Crystal, System, Theory, Remark, WF of the uncoated surface [eV]
bare Cu(100) surface, "ordered monolayer of the thiol C12H10S (R-SH → RS* + ½ H2, R = biphenyl-4-yl), 4.51 molecules per nm², 2 per cell", BEEF-vdW on rev-vdW-DF2 geometries, not checked against measurements, 4.73